Calculated properties

ScPd2In2 (P-3m1), neutral Sc-on-In antisite, 30-atom cell, from the pure elements | PET-OMat-S (machine-learned potential) | defect formation energy -0.15 eV
Ge$_3$Rh$_6$SiSr (P$\bar{6}$m2), neutral Ge on the Rh site (12-fold site), 33-atom cell, from the pure elements | r2SCAN | defect formation energy 1.52 eV
Ba$_3$NaO$_6$Sb (R$\bar{3}$c), neutral Na on the Sb site, 44-atom cell, from the pure elements | HSE06 (remark: doubtful: it includes the strain energy of another functional's geometry) | defect formation energy 9.04 eV
Ag$_2$GaMg$_6$ (P$\bar{3}$m1), neutral Ag vacancy, 36-atom cell, from the pure elements | OFR2 (remark: doubtful: it includes the strain energy of another functional's geometry) | defect formation energy 0.86 eV
AsHSr (R3m), neutral H vacancy, 48-atom cell, from the pure elements | r2SCAN | defect formation energy 0.72 eV
AlCu$_7$ (Fm$\bar{3}$m), neutral Cu on the Al site, 32-atom cell, Cu-rich | PBEsol | defect formation energy 0.06 eV
Ge$_{11}$Si$_4$Sn (P1), neutral Ge vacancy (site 7 of 11), 32-atom cell, from the pure elements | vdW-DF-cx (remark: doubtful: it includes the strain energy of another functional's geometry) | defect formation energy 2.29 eV
NTi$_3$Zr (Pm$\bar{3}$m), neutral Zr on the Ti site, 40-atom cell, from the pure elements | SevenNet-l3i5 (machine-learned potential) | defect formation energy 0.35 eV
RuPt (R-3m), neutral Pt vacancy, 32-atom cell, Pt-rich | OFR2 (remark: doubtful: it includes the strain energy of another functional's geometry) | defect formation energy 1.52 eV
K$_2$LaO$_6$Ru (Fm$\bar{3}$m), neutral O vacancy, 30-atom cell, from the pure elements | SevenNet-0 (machine-learned potential) | defect formation energy 0.09 eV
CuH$_2$K (I$\bar{4}$2d), neutral K vacancy, 32-atom cell, from the pure elements | PBEsol | defect formation energy 1.26 eV
Hf$_3$S$_2$Se$_6$Zr (Cm), neutral S vacancy (next to 2 Hf and 1 Zr), 36-atom cell, from the pure elements | PET-OMat-S+D3(BJ) (machine-learned potential) | defect formation energy 3.42 eV
Ge$_5$SiSn$_2$ (Cm), neutral Si on the Sn site (next to 1 Ge, 2 Si and 1 Sn), 32-atom cell, from the pure elements | PET-OMat-S (machine-learned potential) | defect formation energy -0.06 eV
IORb$_3$ (P6$_3$/mmc), neutral I vacancy, 30-atom cell, from the pure elements | r2SCAN | defect formation energy 4.03 eV
CoFeGa$_2$Hf$_2$Ir$_2$ (P$\bar{4}$m2), neutral Co vacancy, 32-atom cell, from the pure elements | r2SCAN (remark: doubtful: the run may have ended in a false, metastable or unconverged electronic or spin state) | defect formation energy 0.57 eV
CdS$_2$Se$_2$Zn$_3$ (R3m), neutral Se vacancy (next to 1 Cd and 3 Zn), 32-atom cell, from the pure elements | r2SCAN | defect formation energy 3.69 eV